Relaxed structures from a DFT study of these cases:
- an O vacancy with added NH near the interface of amorphous La2O3 on amorphous SiO2
- an O vacancy near the interface of amorphous La2O3 on amorphous SiO2

They can include metastable forms and reference structures, such as a clean host or a free molecule. Learned potentials proposed many of the starting structures, and made any amorphous part.

A periodic cell (HLa36NO123Si35, charge +3, net moment 1 μB), relaxed in r2SCAN:
196
Lattice="11 0 0 0 11 0 0 0 26.0342" pbc="T T T"
O 4.742 5.815 0.272
O 0.948 8.195 0.337
O 5.827 8.174 0.269
La 1.387 0.862 0.381
O 7.466 10.902 0.58
O 2.811 3.352 0.71
O 10.021 0.476 0.814
La 8.789 2.997 0.751
La 10.362 6.428 0.825
O 0.225 3.375 0.935
O 3.061 10.45 1.051
La 2.828 7.141 1.361
O 6.073 3.219 1.496
O 8.766 4.955 2.196
La 7.328 9.009 2.359
O 5.418 10.649 2.407
O 0.976 6.117 2.52
O 9.553 8.258 2.525
La 6.343 5.315 2.65
O 1.387 0.982 2.944
O 8.641 2.054 2.899
La 2.358 3.973 3.066
O 3.991 5.657 3.151
La 10.16 0.103 3.276
La 6.467 1.564 3.327
O 2.737 8.383 3.347
La 3.218 10.61 3.379
O 6.4 7.489 3.87
La 0.112 7.504 4.196
La 9.427 4.022 4.306
O 8.025 10.297 4.302
O 6.848 3.935 4.426
O 3.547 2.635 4.584
O 0.88 4.102 4.91
La 4.115 7.282 4.941
O 10.289 1.752 5.01
O 0.161 9.735 5.029
O 9.371 6.193 5.532
La 1.503 1.786 5.603
O 6.224 1.275 5.701
La 7.704 8.351 5.894
O 3.036 10.724 5.966
La 5.261 3.501 6.103
O 1.722 7.443 6.072
La 8.553 0.949 6.304
O 3.971 5.505 6.448
O 5.546 8.223 6.681
La 1.624 5.251 6.904
La 1.354 9.535 6.951
La 5.126 10.711 7.307
O 8.771 3.038 7.491
O 7.491 10.39 7.612
O 1.695 2.844 7.683
O 10.705 0.219 7.855
La 8.782 5.614 7.888
O 8.729 7.895 8.015
O 6.317 4.862 8.107
O 5.039 1.994 8.227
O 10.967 5.201 8.594
La 4.849 6.648 8.6
O 3.387 9.098 8.631
La 10.636 2.636 9.011
O 2.897 5.389 9.085
La 7.084 2.852 9.219
La 9.29 9.85 9.191
La 3.282 3.035 9.378
O 4.607 9.242 9.466
O 8.92 1.334 10.064
O 8.557 4.485 10.139
La 1.096 5.908 10.561
O 0.21 8.696 10.583
O 1.179 3.457 10.701
O 2.802 1.092 10.89
La 2.458 9.492 10.947
O 6.011 6.639 11.013
H 3.634 0.754 11.296
O 2.943 7.311 11.372
O 8.379 9.79 11.418
O 6.412 2.324 11.541
O 4.067 3.771 11.609
La 6.29 8.759 11.631
La 8.002 5.326 12.112
La 8.494 1.15 12.258
N 4.658 10.515 12.346
Si 5.342 3.15 12.428
La 1.941 2.64 12.672
O 10.539 6.236 12.682
La 10.164 8.743 12.736
La 4.19 6.077 12.807
O 0.034 1.442 13.05
O 6 4.434 13.139
O 1.821 5.033 13.14
O 1.459 9.699 13.133
O 8.823 3.355 13.223
O 8.054 7.615 13.277
O 4.567 2.093 13.447
Si 4.713 0.484 13.76
O 5.598 7.756 13.822
Si 0.481 5.615 13.859
O 9.496 10.674 14.011
O 3.315 0.159 14.517
Si 10.584 0.771 14.478
O 6.101 0.332 14.611
Si 7.043 7.748 14.563
Si 2.008 10.18 14.569
Si 9.403 3.471 14.725
O 10.722 4.448 14.695
O 0.901 6.822 14.904
O 0.847 0.097 15.271
O 9.879 2.017 15.289
O 3.474 6.321 15.388
O 2.475 8.864 15.388
O 7.326 9.13 15.362
O 7.342 6.553 15.615
O 8.224 4.084 15.654
Si 2.186 7.329 15.759
Si 6.694 10.507 15.906
O 5.597 4.731 16.14
Si 7.186 5.119 16.343
Si 4.194 5.386 16.585
O 7.804 0.371 16.697
O 3.069 4.277 16.926
O 5.437 10.217 16.874
O 2.057 7.282 17.368
O 0.952 2.874 17.726
O 4.456 6.387 17.826
O 7.562 5.15 17.928
Si 8.269 1.136 18.048
O 9.877 1.326 18.111
O 7.541 2.577 18.179
Si 2.363 3.516 18.174
Si 3.32 7.409 18.404
Si 5.18 9.86 18.429
O 3.902 8.891 18.497
O 3.412 2.375 18.619
Si 10.733 2.547 18.75
O 9.735 3.827 18.893
Si 8.113 3.938 18.866
O 6.525 9.147 19.034
O 4.836 0.216 19.244
O 7.856 0.333 19.377
O 1.967 4.529 19.384
Si 3.768 1.296 19.767
O 2.872 6.933 19.853
Si 7.602 9.886 20.009
O 2.425 0.527 20.239
O 0.356 2.173 20.208
O 9.044 9.178 20.261
O 7.593 4.078 20.395
Si 2.524 5.515 20.534
Si 1.096 0.996 21.049
O 4.41 2.147 21.002
O 3.878 4.813 21.067
O 0.378 8.204 21.211
O 0.038 10.794 21.158
Si 10.278 9.387 21.318
O 6.806 10.076 21.403
Si 4.415 3.521 21.845
O 1.517 5.909 21.754
Si 7.458 3.823 21.976
Si 1.375 7.464 22.254
O 2.916 8.046 22.294
O 5.886 3.839 22.411
O 1.645 1.526 22.487
O 8.037 2.371 22.459
O 8.152 5.017 22.81
O 9.599 9.369 22.781
Si 6.351 10.035 22.913
O 3.506 3.337 23.187
O 4.809 9.627 23.215
Si 3.903 8.305 23.524
O 6.455 0.502 23.606
Si 2.467 2.17 23.716
O 0.847 7.751 23.761
O 7.221 8.962 23.753
Si 7.62 1.64 23.852
O 4.893 7.099 23.949
Si 8.807 8.682 23.975
O 9.06 7.106 24.134
Si 8.356 5.643 24.28
O 8.884 0.872 24.545
O 1.349 2.946 24.643
O 3.383 1.303 24.74
O 0.982 10.328 24.739
O 7.053 2.688 24.92
O 3.054 8.637 24.886
Si 1.35 8.808 24.937
O 6.925 5.913 25.052
O 9.275 4.826 25.285
Si 5.623 6.842 25.401
O 9.211 9.329 25.407
La 4.943 3.548 25.571
O 1.471 5.491 25.855
Si 8.897 10.871 25.863
Si 1.426 3.91 26.006
La 4.955 10.515 26.011

A periodic cell (HLa36NO123Si35, charge +4, net moment 2 μB), relaxed in r2SCAN:
196
Lattice="11 0 0 0 11 0 0 0 26.0342" pbc="T T T"
O 4.73 5.851 0.317
O 0.858 8.091 0.344
O 5.778 8.213 0.256
La 1.329 0.795 0.351
O 7.364 10.969 0.549
La 8.66 2.965 0.745
O 2.827 3.212 0.702
La 10.514 6.09 0.652
O 9.934 0.496 0.824
O 0.194 3.507 0.868
O 3 10.364 1.068
La 2.843 7.2 1.384
O 6.101 3.307 1.461
O 8.793 5.02 2.128
La 7.11 9.167 2.345
O 0.964 6.147 2.518
O 5.352 10.708 2.497
La 6.351 5.404 2.616
O 1.373 1.102 2.829
O 8.561 2.114 2.916
La 2.431 3.965 3.058
O 4.003 5.707 3.14
La 10.166 0.262 3.296
O 9.323 8.854 3.251
La 6.338 1.719 3.366
O 2.687 8.377 3.381
La 3.089 10.653 3.432
O 6.361 7.557 3.822
La 0.289 7.673 4.181
La 9.468 4.131 4.274
O 6.837 4.057 4.422
O 7.985 10.354 4.374
O 3.663 2.587 4.487
O 0.99 4.099 4.91
O 0.579 10.006 4.901
O 10.306 1.87 5.023
La 4.156 7.313 4.964
O 9.448 6.212 5.501
La 1.528 1.831 5.625
O 6.345 1.341 5.708
La 7.789 8.319 5.856
O 3.198 10.768 6.001
La 5.308 3.572 6.149
O 1.702 7.507 6.071
La 8.623 1.046 6.383
O 3.973 5.524 6.424
O 5.625 8.203 6.681
La 1.629 5.292 6.913
La 1.48 9.633 6.974
La 5.225 10.72 7.323
O 8.804 3.103 7.531
O 7.576 10.395 7.594
O 1.72 2.877 7.676
O 10.773 0.233 7.809
La 8.815 5.637 7.915
O 8.842 7.921 7.96
O 6.338 4.887 8.1
O 5.091 2.029 8.22
O 10.992 5.208 8.614
La 4.879 6.68 8.647
O 3.443 9.116 8.631
La 10.673 2.695 9.063
O 2.926 5.404 9.069
La 9.359 9.848 9.182
La 7.111 2.887 9.262
La 3.314 3.051 9.385
O 4.662 9.261 9.464
O 8.954 1.353 10.048
O 8.589 4.517 10.149
La 1.14 5.94 10.581
O 0.266 8.683 10.584
O 1.222 3.48 10.711
O 2.825 1.105 10.883
O 6.056 6.656 10.99
La 2.503 9.501 10.967
H 3.659 0.769 11.288
O 3.007 7.312 11.354
O 8.43 9.786 11.396
O 6.444 2.318 11.557
O 4.103 3.773 11.607
La 6.332 8.767 11.645
La 8.04 5.337 12.143
La 8.529 1.141 12.258
N 4.68 10.524 12.339
Si 5.372 3.15 12.438
La 1.975 2.645 12.69
O 10.56 6.232 12.68
La 10.198 8.74 12.744
La 4.218 6.078 12.831
O 0.074 1.437 13.053
O 6.029 4.44 13.141
O 1.845 5.043 13.14
O 1.493 9.68 13.141
O 8.856 3.345 13.212
O 8.08 7.622 13.279
O 4.588 2.096 13.453
Si 4.734 0.483 13.76
O 5.623 7.754 13.815
Si 0.5 5.613 13.862
O 9.524 10.671 14
O 3.336 0.154 14.514
Si 10.613 0.764 14.479
O 6.121 0.319 14.606
Si 7.065 7.741 14.566
Si 2.034 10.167 14.58
Si 9.424 3.459 14.722
O 10.741 4.44 14.691
O 0.911 6.825 14.901
O 0.868 0.084 15.275
O 9.898 2.006 15.286
O 3.481 6.308 15.395
O 2.497 8.855 15.405
O 7.345 9.118 15.367
O 8.23 4.066 15.636
O 7.351 6.529 15.597
Si 2.194 7.319 15.769
Si 6.686 10.484 15.908
O 5.596 4.714 16.126
Si 7.188 5.097 16.328
Si 4.189 5.351 16.586
O 7.777 0.34 16.728
O 5.404 10.173 16.837
O 3.062 4.236 16.901
O 2.05 7.25 17.374
O 0.928 2.84 17.705
O 4.439 6.33 17.846
O 7.563 5.127 17.91
Si 8.245 1.105 18.074
O 9.853 1.291 18.116
Si 2.34 3.484 18.149
O 7.521 2.55 18.188
Si 3.31 7.365 18.416
Si 5.161 9.824 18.397
O 3.896 8.845 18.499
O 3.381 2.345 18.616
Si 10.716 2.513 18.739
O 9.722 3.795 18.895
Si 8.101 3.917 18.854
O 6.521 9.126 18.985
O 4.816 0.183 19.206
O 1.934 4.511 19.346
O 7.84 0.309 19.414
Si 3.739 1.247 19.742
O 2.858 6.895 19.869
Si 7.561 9.848 20.004
O 2.4 0.465 20.21
O 0.348 2.131 20.193
O 8.992 9.134 20.299
O 7.562 4.075 20.376
Si 2.482 5.47 20.519
Si 1.071 0.936 21.018
O 4.38 2.079 20.994
O 3.809 4.739 21.078
O 0.324 8.158 21.233
O 0 10.747 21.156
Si 10.232 9.348 21.341
O 6.713 9.991 21.378
O 1.473 5.859 21.741
Si 4.379 3.453 21.832
Si 7.414 3.834 21.95
Si 1.326 7.404 22.254
O 2.857 8.016 22.308
O 5.844 3.81 22.391
O 1.624 1.45 22.464
O 8.014 2.4 22.465
O 8.059 5.075 22.765
O 9.578 9.332 22.823
Si 6.304 9.983 22.898
O 3.509 3.236 23.203
O 4.76 9.597 23.26
Si 3.84 8.273 23.537
O 6.436 0.465 23.555
Si 2.455 2.068 23.69
O 7.178 8.909 23.738
Si 7.567 1.628 23.822
O 0.798 7.647 23.776
O 4.837 7.071 23.964
Si 8.761 8.66 24.01
O 9.03 7.084 24.219
Si 8.286 5.63 24.254
O 8.836 0.888 24.541
O 1.351 2.847 24.638
O 3.332 1.157 24.71
O 0.881 10.233 24.762
O 6.951 2.643 24.901
O 2.982 8.593 24.899
Si 1.272 8.719 24.945
O 6.871 5.901 25.061
O 9.189 4.71 25.186
Si 5.588 6.863 25.408
O 9.105 9.339 25.448
La 4.931 3.624 25.533
O 1.648 5.403 25.787
La 4.835 10.554 25.938
Si 8.811 10.895 25.861
Si 1.496 3.826 25.973

A periodic cell (HLa36NO123Si35, charge -1, net moment 1 μB), relaxed in r2SCAN:
196
Lattice="11 0 0 0 11 0 0 0 26.0342" pbc="T T T"
Si 1.36 3.892 0.045
La 4.903 10.433 0.069
O 5.704 8.081 0.23
O 0.931 8.2 0.324
La 1.341 0.862 0.465
O 7.407 10.829 0.544
O 9.971 0.432 0.779
La 8.709 2.986 0.756
O 2.724 3.341 0.808
O 0.11 3.292 0.88
La 10.319 6.438 0.892
O 3.009 10.426 1.071
La 2.808 7.033 1.369
O 6.11 3.269 1.504
O 8.784 4.967 2.157
O 5.383 10.554 2.412
O 9.52 8.246 2.523
La 7.262 8.978 2.466
O 0.912 6.085 2.561
O 8.601 2.035 2.821
La 6.468 5.325 2.777
O 1.295 0.914 2.892
O 4.104 5.719 2.885
La 10.064 0.038 3.263
La 2.715 3.825 3.315
La 6.348 1.536 3.41
O 2.719 8.284 3.369
La 3.139 10.614 3.483
O 4.045 2.169 4.041
O 6.394 7.476 3.995
La 9.619 3.907 4.208
La 0.2 7.556 4.205
O 7.93 10.252 4.315
O 6.983 4.061 4.522
O 0.99 3.661 4.86
La 4.014 7.135 4.948
O 0.302 9.814 4.883
O 10.137 1.647 4.995
O 3.575 4.906 5.568
O 9.973 5.809 5.601
O 6.352 1.442 5.717
La 1.249 1.507 5.793
O 2.982 10.684 5.935
O 1.811 7.341 6.072
La 7.427 8.471 6.083
La 5.34 3.473 6.196
La 8.488 0.959 6.422
La 1.431 5.109 6.768
O 5.271 8.131 6.809
La 1.322 9.433 7.051
O 8.728 3.026 7.573
O 7.395 10.258 7.561
O 10.58 0.118 7.693
O 1.483 2.77 7.719
La 8.755 5.54 7.792
La 4.906 10.526 7.77
O 8.776 7.856 7.909
O 6.275 4.881 8.033
O 4.953 2.055 8.21
O 10.901 5.228 8.59
O 2.776 10.034 8.65
O 2.882 5.364 8.815
La 4.841 6.712 9.005
La 10.553 2.796 9.221
La 9.271 9.823 9.183
La 7.001 2.807 9.27
La 3.145 2.922 9.392
O 5.13 8.98 9.689
O 8.951 1.322 10.101
O 8.579 4.454 10.095
La 1.147 6.077 10.43
O 0.257 8.604 10.541
O 1.129 3.697 10.755
O 2.563 1.231 10.917
La 2.699 9.76 10.864
O 6.109 6.513 11.079
O 3.14 7.267 11.091
H 5.119 0.233 11.5
La 6.396 8.845 11.546
O 8.611 9.734 11.466
O 6.555 2.622 11.626
O 4.128 3.85 11.557
La 7.984 5.277 12.083
La 8.424 1.069 12.245
N 4.87 10.631 12.299
Si 5.352 3.279 12.473
La 1.973 2.596 12.591
O 10.664 6.238 12.634
La 10.302 8.727 12.694
La 4.214 6.17 12.772
O 10.993 1.467 13.025
O 1.565 9.714 13.115
O 1.952 5.061 13.242
O 8.818 3.336 13.254
O 5.927 4.546 13.29
O 8.175 7.535 13.349
O 4.613 2.157 13.443
Si 4.763 0.534 13.702
Si 0.563 5.622 13.835
O 5.653 7.785 13.834
O 9.521 10.675 14.071
O 3.399 0.187 14.524
Si 10.6 0.801 14.455
Si 7.1 7.75 14.545
Si 2.077 10.233 14.539
O 6.119 0.385 14.637
Si 9.442 3.49 14.718
O 10.738 4.497 14.685
O 0.933 6.853 14.909
O 0.911 0.165 15.227
O 9.939 2.054 15.324
O 3.519 6.385 15.428
O 2.49 8.922 15.425
O 7.361 9.146 15.357
O 8.272 4.122 15.68
O 7.325 6.603 15.691
Si 2.208 7.378 15.753
Si 6.713 10.515 15.874
O 5.623 4.73 16.21
Si 7.216 5.146 16.347
Si 4.22 5.417 16.588
O 7.819 0.365 16.706
O 3.081 4.314 16.935
O 5.46 10.217 16.866
O 2.063 7.312 17.373
O 0.969 2.873 17.732
O 7.598 5.176 17.944
O 4.464 6.394 17.861
Si 8.282 1.148 18.029
O 9.892 1.319 18.14
O 7.572 2.598 18.145
Si 2.37 3.543 18.164
Si 3.322 7.422 18.404
Si 5.184 9.874 18.408
O 3.91 8.903 18.512
O 3.414 2.401 18.623
Si 10.75 2.547 18.755
O 9.762 3.832 18.893
Si 8.138 3.949 18.851
O 6.523 9.168 19.037
O 4.827 0.231 19.223
O 7.834 0.378 19.372
O 1.949 4.55 19.375
Si 3.766 1.311 19.761
O 2.863 6.945 19.853
Si 7.59 9.929 20
O 2.424 0.542 20.237
O 0.367 2.184 20.221
O 9.039 9.224 20.218
O 7.614 4.058 20.377
Si 2.502 5.532 20.533
O 4.409 2.153 20.993
Si 1.105 1.008 21.071
O 3.84 4.809 21.072
O 0.311 8.2 21.196
O 0.049 10.8 21.154
Si 10.247 9.413 21.308
O 6.81 10.12 21.393
O 1.483 5.931 21.739
Si 4.398 3.521 21.854
Si 7.455 3.81 21.959
Si 1.323 7.486 22.249
O 2.842 8.108 22.233
O 8.018 2.354 22.438
O 5.881 3.858 22.353
O 1.648 1.53 22.503
O 9.528 9.416 22.743
O 8.16 4.995 22.78
Si 6.287 10.097 22.888
O 4.733 9.698 23.083
O 3.501 3.321 23.185
Si 3.857 8.373 23.445
O 6.368 0.566 23.555
O 0.805 7.769 23.749
O 7.154 9.04 23.747
Si 7.566 1.65 23.845
Si 2.459 2.173 23.762
O 4.9 7.193 23.783
Si 8.738 8.705 23.934
O 8.969 7.128 23.981
Si 8.306 5.662 24.248
O 8.803 0.833 24.52
O 1.355 2.968 24.663
O 0.96 10.343 24.717
O 3.374 1.31 24.774
O 3.031 8.658 24.821
O 7.01 2.721 24.881
Si 1.325 8.828 24.941
O 6.853 5.93 24.956
O 9.219 4.89 25.278
Si 5.515 6.815 25.27
O 9.185 9.302 25.363
La 4.874 3.485 25.697
O 1.374 5.466 25.886
Si 8.84 10.833 25.851
O 4.524 5.763 25.979

A periodic cell (HLa36NO123Si35, charge +2), relaxed in r2SCAN:
196
Lattice="11 0 0 0 11 0 0 0 26.0342" pbc="T T T"
La 4.895 10.444 0.018
Si 1.386 3.881 0.068
O 4.632 5.759 0.098
O 5.771 8.093 0.291
La 1.348 0.85 0.448
O 0.933 8.172 0.367
O 7.421 10.855 0.601
La 8.734 2.974 0.707
O 9.984 0.448 0.8
O 2.751 3.341 0.837
La 10.346 6.391 0.834
O 0.13 3.321 0.928
O 3.023 10.446 1.089
La 2.815 7.011 1.369
O 6.093 3.234 1.513
O 8.761 4.998 2.141
La 7.235 8.963 2.413
O 5.389 10.542 2.419
O 0.897 6.04 2.589
O 9.538 8.38 2.629
La 6.426 5.297 2.72
O 8.625 2.045 2.812
O 1.306 0.911 2.98
O 4.071 5.701 2.956
La 10.039 10.999 3.247
La 6.377 1.526 3.323
La 2.687 3.803 3.299
O 2.671 8.276 3.391
La 3.168 10.595 3.462
O 6.377 7.482 4.004
O 4.087 2.206 4.114
La 9.623 3.914 4.141
La 0.196 7.553 4.175
O 7.886 10.314 4.334
O 6.961 3.996 4.497
O 0.976 3.606 4.865
O 10.057 1.641 5.009
La 3.992 7.141 4.951
O 0.277 9.852 4.957
O 3.551 4.901 5.616
O 10.038 5.763 5.62
O 6.205 1.334 5.722
La 1.187 1.461 5.783
O 2.969 10.622 5.932
La 7.377 8.551 6.02
La 5.316 3.491 6.13
O 1.794 7.346 6.113
La 8.384 1.018 6.394
La 1.391 5.086 6.738
O 5.231 8.196 6.83
La 1.241 9.398 7.047
O 8.692 3.083 7.545
O 7.351 10.328 7.637
O 10.491 0.267 7.704
O 1.472 2.742 7.734
La 8.796 5.597 7.75
O 8.851 7.937 7.746
La 4.782 10.571 7.665
O 6.245 4.976 7.992
O 4.985 2.042 8.257
O 10.906 5.175 8.613
O 2.64 10.207 8.624
O 2.89 5.327 8.828
La 4.822 6.739 8.977
La 9.236 9.845 9.113
La 10.489 2.723 9.179
La 6.985 2.961 9.247
La 3.153 2.998 9.338
O 4.987 9.09 9.725
O 8.719 1.341 10.058
O 8.579 4.546 10.068
O 0.308 8.585 10.437
La 1.123 5.97 10.458
O 1.205 3.477 10.718
La 2.586 9.545 10.75
O 6.076 6.541 11.032
O 3.107 7.223 11.029
O 3.07 1.117 11.095
H 4.002 0.908 11.302
O 8.511 9.731 11.345
O 6.515 2.753 11.57
O 4.065 3.911 11.598
La 6.347 8.835 11.579
La 7.992 5.298 12.101
N 5.658 0.015 12.286
La 8.221 1.051 12.259
Si 5.334 3.367 12.473
O 10.613 6.267 12.609
La 10.243 8.743 12.634
La 2.022 2.691 12.712
La 4.181 6.204 12.814
O 0.09 1.52 12.892
O 1.547 9.623 12.988
O 1.888 5.103 13.148
O 8.786 3.31 13.206
O 5.913 4.639 13.273
O 8.133 7.584 13.306
O 4.643 2.247 13.483
Si 4.973 0.636 13.701
Si 0.518 5.662 13.819
O 5.63 7.828 13.803
O 9.6 10.701 13.912
O 3.508 0.072 14.153
Si 10.677 0.831 14.307
Si 2.144 10.198 14.365
Si 7.081 7.781 14.539
O 10.723 4.489 14.615
Si 9.425 3.474 14.673
O 6.134 0.526 14.843
O 0.93 6.867 14.883
O 1.036 0.218 15.025
O 9.982 2.033 15.212
O 2.537 8.919 15.295
O 7.341 9.196 15.304
O 3.5 6.367 15.407
O 8.263 4.12 15.625
O 7.323 6.606 15.642
Si 2.217 7.401 15.728
Si 6.72 10.517 15.979
O 5.619 4.754 16.193
Si 7.217 5.148 16.33
Si 4.211 5.42 16.599
O 7.861 0.289 16.819
O 3.079 4.312 16.938
O 5.455 10.153 16.915
O 2.072 7.397 17.337
O 0.973 2.872 17.739
O 7.615 5.161 17.915
O 4.439 6.418 17.851
Si 8.307 1.133 18.116
O 9.914 1.32 18.169
O 7.586 2.583 18.167
Si 2.38 3.529 18.176
Si 3.303 7.445 18.416
Si 5.195 9.864 18.477
O 3.428 2.385 18.615
O 3.913 8.908 18.594
Si 10.765 2.556 18.781
O 9.768 3.836 18.911
Si 8.145 3.947 18.857
O 6.553 9.177 19.076
O 4.855 0.241 19.259
O 1.964 4.523 19.395
O 7.871 0.392 19.477
Si 3.778 1.317 19.777
O 2.802 6.94 19.84
Si 7.611 9.923 20.058
O 0.386 2.195 20.244
O 2.44 0.546 20.261
O 9.053 9.21 20.282
O 7.604 4.072 20.381
Si 2.491 5.526 20.544
O 4.404 2.18 21.006
Si 1.116 1.011 21.085
O 3.845 4.842 21.1
O 0.347 8.213 21.246
O 0.057 10.809 21.19
Si 10.272 9.415 21.352
O 6.799 10.08 21.441
O 1.479 5.913 21.762
Si 4.401 3.546 21.864
Si 7.452 3.821 21.962
Si 1.343 7.462 22.28
O 2.88 8.052 22.294
O 5.882 3.871 22.386
O 1.655 1.528 22.53
O 8.008 2.361 22.453
O 8.161 5.007 22.79
O 9.566 9.41 22.801
Si 6.306 10.058 22.937
O 3.511 3.333 23.212
O 4.758 9.655 23.201
Si 3.88 8.315 23.512
O 6.388 0.532 23.606
Si 7.571 1.645 23.85
Si 2.471 2.175 23.767
O 0.829 7.739 23.792
O 7.182 9.003 23.794
O 4.917 7.138 23.88
Si 8.77 8.693 23.978
O 9.023 7.116 24.07
Si 8.341 5.648 24.258
O 8.812 0.853 24.558
O 1.369 2.951 24.703
O 3.386 1.314 24.794
O 0.986 10.314 24.77
O 7.014 2.712 24.899
O 3.047 8.611 24.893
O 6.912 5.914 25.026
Si 1.34 8.793 24.976
O 9.269 4.844 25.263
Si 5.583 6.807 25.348
O 9.186 9.305 25.419
La 4.888 3.489 25.639
O 1.412 5.46 25.911
Si 8.846 10.842 25.876

A periodic cell (HLa36NO123Si35, charge +2), relaxed in r2SCAN:
196
Lattice="11 0 0 0 11 0 0 0 26.0342" pbc="T T T"
La 4.959 10.506 -0.001
O 4.73 5.806 0.257
O 0.955 8.189 0.344
O 5.817 8.168 0.268
La 1.383 0.859 0.387
O 7.46 10.887 0.58
O 2.798 3.339 0.712
O 10.017 0.461 0.816
La 8.781 2.994 0.767
O 0.212 3.359 0.929
La 10.356 6.425 0.851
O 3.062 10.455 1.056
La 2.828 7.119 1.382
O 6.059 3.21 1.504
O 8.764 4.946 2.2
La 7.331 8.999 2.382
O 5.414 10.642 2.42
O 0.973 6.104 2.532
O 9.552 8.234 2.517
La 6.349 5.307 2.671
O 1.387 0.981 2.927
O 8.64 2.046 2.898
La 2.38 3.941 3.088
O 3.993 5.648 3.145
La 10.162 0.103 3.289
O 2.747 8.376 3.349
La 6.47 1.551 3.365
La 3.208 10.611 3.397
O 6.404 7.478 3.872
La 0.121 7.504 4.214
La 9.442 4.012 4.328
O 8.029 10.297 4.3
O 6.855 3.932 4.434
O 3.567 2.588 4.575
O 0.903 4.066 4.917
O 10.292 1.74 5.009
La 4.119 7.276 4.964
O 0.186 9.738 5.022
O 9.427 6.156 5.521
La 1.501 1.771 5.643
O 6.254 1.278 5.716
La 7.698 8.383 5.931
O 3.036 10.72 5.976
La 5.269 3.5 6.124
O 1.73 7.438 6.071
La 8.588 0.953 6.354
O 3.964 5.476 6.414
O 5.546 8.241 6.674
La 1.634 5.245 6.916
La 1.362 9.52 6.981
La 5.125 10.709 7.331
O 8.806 3.065 7.467
O 7.491 10.364 7.6
O 1.698 2.842 7.697
O 10.71 0.219 7.834
La 8.804 5.626 7.888
O 8.801 7.915 7.981
O 6.335 4.884 8.097
O 5.05 2.008 8.216
O 10.982 5.202 8.598
O 3.354 9.094 8.609
La 4.848 6.658 8.68
La 10.648 2.675 9.06
O 2.908 5.389 9.071
La 7.1 2.879 9.208
La 9.322 9.847 9.226
La 3.296 3.039 9.403
O 4.602 9.197 9.404
O 8.914 1.355 10.052
O 8.592 4.512 10.117
La 1.101 5.925 10.583
O 0.184 8.712 10.575
O 1.208 3.46 10.71
O 2.87 1.114 10.891
O 5.971 6.634 11.009
La 2.556 9.526 10.998
H 3.717 0.726 11.271
O 2.929 7.292 11.347
O 8.399 9.83 11.429
O 6.491 2.508 11.507
O 4.074 3.811 11.621
La 6.26 8.841 11.713
La 7.952 5.33 12.094
N 4.683 10.472 12.2
La 8.449 1.158 12.258
Si 5.352 3.181 12.438
La 2.008 2.611 12.693
O 10.561 6.242 12.665
La 10.177 8.758 12.726
La 4.195 6.099 12.812
O 0.052 1.471 13.037
O 1.439 9.702 13.128
O 8.815 3.383 13.23
O 5.969 4.46 13.205
O 1.818 5.01 13.18
O 8.091 7.598 13.31
O 4.618 2.042 13.368
Si 4.691 0.375 13.587
Si 0.477 5.628 13.864
O 5.63 7.708 13.876
O 9.484 10.715 13.994
O 3.277 0.242 14.441
O 6.054 0.22 14.532
Si 10.587 0.797 14.457
Si 2.017 10.22 14.541
Si 7.081 7.723 14.592
Si 9.392 3.493 14.73
O 10.672 4.518 14.736
O 0.91 6.861 14.884
O 0.834 0.104 15.261
O 9.9 2.045 15.281
O 3.469 6.347 15.4
O 2.502 8.905 15.37
O 7.351 9.106 15.402
O 8.196 4.041 15.686
O 7.389 6.536 15.652
Si 2.189 7.374 15.742
Si 6.657 10.487 15.861
O 5.585 4.751 16.169
Si 7.183 5.106 16.362
O 7.743 0.406 16.646
Si 4.181 5.412 16.594
O 3.054 4.305 16.94
O 5.426 10.188 16.869
O 2.042 7.331 17.353
O 0.94 2.878 17.716
O 4.433 6.412 17.84
Si 8.243 1.13 18.001
O 7.551 5.139 17.952
O 9.853 1.326 18.063
O 7.516 2.566 18.195
Si 2.349 3.518 18.17
Si 3.291 7.432 18.404
Si 5.172 9.859 18.426
O 3.881 8.909 18.533
O 3.397 2.371 18.603
Si 10.715 2.529 18.725
O 9.721 3.808 18.899
Si 8.1 3.922 18.876
O 6.502 9.132 19.055
O 4.844 0.228 19.231
O 7.864 0.302 19.327
O 1.953 4.507 19.402
Si 3.769 1.301 19.754
O 2.82 6.933 19.842
Si 7.597 9.88 20
O 2.434 0.525 20.238
O 0.338 2.138 20.181
O 9.036 9.164 20.265
O 7.586 4.065 20.409
Si 2.511 5.513 20.533
Si 1.094 0.984 21.038
O 4.406 2.163 20.983
O 3.881 4.832 21.061
O 0.362 8.181 21.219
O 0.05 10.769 21.15
Si 10.272 9.374 21.318
O 6.823 10.114 21.403
Si 4.405 3.53 21.838
O 1.513 5.896 21.765
Si 7.448 3.812 21.987
Si 1.368 7.451 22.262
O 2.909 8.037 22.291
O 5.875 3.836 22.417
O 1.628 1.529 22.476
O 8.023 2.359 22.468
O 8.147 5.003 22.82
O 9.599 9.373 22.783
Si 6.347 10.04 22.906
O 3.484 3.342 23.17
O 4.805 9.621 23.185
Si 3.9 8.305 23.517
O 6.441 0.498 23.619
Si 2.454 2.172 23.708
O 7.217 8.961 23.74
O 0.846 7.743 23.769
Si 7.61 1.631 23.865
O 4.892 7.101 23.942
Si 8.802 8.678 23.971
O 9.054 7.102 24.112
Si 8.353 5.641 24.285
O 8.876 0.86 24.547
O 1.339 2.947 24.639
O 3.373 1.306 24.727
O 0.977 10.319 24.742
O 7.047 2.683 24.928
O 3.056 8.642 24.879
Si 1.352 8.802 24.945
O 6.923 5.918 25.052
O 9.27 4.83 25.294
Si 5.614 6.838 25.398
O 9.204 9.318 25.404
La 4.932 3.534 25.59
O 1.462 5.483 25.86
Si 8.892 10.859 25.869
Si 1.415 3.903 26.009
